According to the mean of r²SCAN and BEEF-vdW, O on Y(0001) (remark: may be unconverged) has a work function at 1/4 ML relative to the clean surface of 0.17 eV.
At the the mean of r²SCAN and BEEF-vdW level, O on Tb(0001) (remark: unreliable for Cr and the heavier lanthanides; may be unconverged) shows a work function at 1/4 ML relative to the clean surface of 0.28 eV.
At the HSE06 (free layers: 2, k points: 18, layers: 4) level, O on Hf–Nb–Hf(0001) (remark: may be unconverged) shows a work function at 1/4 ML relative to the clean surface of -0.24 eV.
According to r²SCAN, atomic oxygen on the Co monolayer supported on Rh(111) at a strain of -4% (remark: may be unconverged) has a work function at 1/4 ML relative to the clean surface of 0.54 eV.
At the the mean of r²SCAN and BEEF-vdW level, the monolayer Sc/Hf(0001) surface with adsorbed oxygen (remark: may be unconverged) shows a work function at 1/4 ML relative to the clean surface of -0.20 eV.
At the the mean of r²SCAN and BEEF-vdW level, O on Hf–Ta–Hf(0001) (remark: may be unconverged) shows a work function at 1/4 ML relative to the clean surface of -0.11 eV.